Calculated properties

When Pd7Ni5 [C2/m] is calculated with r2SCAN, the V/N is 13.4 A^3/atom.

We ran r²SCANh on half-Heusler NiMgSb [F-43m] and found that its V/N is 18.1 A^3/atom.

When Ni4Co3Hf2 [Fmmm] is calculated with r2SCAN, the V/N is 12.6 A^3/atom.

When Sc3Hf2Sb3 [Pnma] is calculated with r²SCAN+rVV10, the V/N is 22.3 A^3/atom.